compound, symmetry, method, theoretical Eg^dir (G0W0+SOC) [eV], smallest vertical gap minus band gap by single-shot GW including spin-orbit effects [eV]
K2ReN3, Cmcm, G0W0@r2SCAN (with r2SCAN's spin-orbit coupling added), 1.95, 0.10
zinc-blende GaP, F-43m, G0W0@r2SCAN (with r2SCAN's spin-orbit coupling added), 2.86, 0.47
Ba2ScSbO6, Fm-3m, G0W0@r2SCAN (with r2SCAN's spin-orbit coupling added), 6.07, 0.00
Cs4Sn2Br3Cl9, Amm2, G0W0@r2SCAN (with r2SCAN's spin-orbit coupling added), 4.83, 0.00
anatase HfO2, I4_1/amd, G0W0@r2SCAN (with r2SCAN's spin-orbit coupling added), 7.07, 0.19
MgIn3Sb3Te, R3m, G0W0@r2SCAN (with r2SCAN's spin-orbit coupling added), 0.78, 0.00
monoclinic OsSi2S2, P2_1/c, G0W0@r2SCAN (with r2SCAN's spin-orbit coupling added), 1.37, 0.18
tetragonal Ga2ZnGeN4, I-42m, G0W0@r2SCAN (with r2SCAN's spin-orbit coupling added), 3.19, 0.00
rhombohedral LuBr3, R-3c, G0W0@r2SCAN (with r2SCAN's spin-orbit coupling added), 6.40, 0.24
orthorhombic ZnMg2S3, Imm2, G0W0@r2SCAN (with r2SCAN's spin-orbit coupling added), 4.80, 0.00
ilmenite-type TiZnO3, R-3, G0W0@r2SCAN (with r2SCAN's spin-orbit coupling added), 5.18, 0.02
monoclinic NbOI3, Cm, G0W0@r2SCAN (with r2SCAN's spin-orbit coupling added), 2.53, 0.09
tetragonal MoOF4, P4/n, G0W0@r2SCAN (with r2SCAN's spin-orbit coupling added), 7.30, 0.00
orthorhombic SnTiO4, Cmmm, G0W0@r2SCAN (with r2SCAN's spin-orbit coupling added), 3.66, 0.00
rhombohedral Cd2P2Se6, R-3, G0W0@r2SCAN (with r2SCAN's spin-orbit coupling added), 2.41, 0.10
tetragonal B2AsP, P-4m2, G0W0@r2SCAN (with r2SCAN's spin-orbit coupling added), 2.15, 0.17
SrO3, Aea2, G0W0@r2SCAN (with r2SCAN's spin-orbit coupling added), 5.84, 0.00
monoclinic NaSbSe2, C2/c, G0W0@r2SCAN (with r2SCAN's spin-orbit coupling added), 1.41, 0.04
rhombohedral ScIrB2O6, R-3, G0W0@r2SCAN (with r2SCAN's spin-orbit coupling added), 4.21, 0.12
trigonal In2SrAsP, P-3m1, G0W0@r2SCAN (with r2SCAN's spin-orbit coupling added), 0.74, 0.00
ZnBe2Se3, Imm2, G0W0@r2SCAN (with r2SCAN's spin-orbit coupling added), 4.18, 0.24
tetragonal Sn2Lu2O7, P4_12_12, G0W0@r2SCAN (with r2SCAN's spin-orbit coupling added), 4.80, 0.06
AgBiP2Se6, P312, G0W0@r2SCAN (with r2SCAN's spin-orbit coupling added), 1.81, 0.00
trigonal YTlO3, P-3c1, G0W0@r2SCAN (with r2SCAN's spin-orbit coupling added), 2.60, 0.23
tetragonal Cd2AsI, I-42d, G0W0@r2SCAN (with r2SCAN's spin-orbit coupling added), 1.51, 0.00
hexagonal Nb3ScO6, P6_322, G0W0@r2SCAN (with r2SCAN's spin-orbit coupling added), 2.07, 0.00
tetragonal ordered Ge0.5Si0.5O2, I-4, G0W0@r2SCAN (with r2SCAN's spin-orbit coupling added), 8.69, 0.05
tetragonal BeB2S4, I-4, G0W0@r2SCAN, 3.78, 0.00
Be2AlVO6, P-1, G0W0@r2SCAN, 3.57, 0.10
NaTlS, Pnma, G0W0@r2SCAN (with r2SCAN's spin-orbit coupling added), 1.50, 0.00
monoclinic SrB2O4, C2, G0W0@r2SCAN (with r2SCAN's spin-orbit coupling added), 8.24, 0.01
BN, Imm2, G0W0@r2SCAN, 4.02, 0.01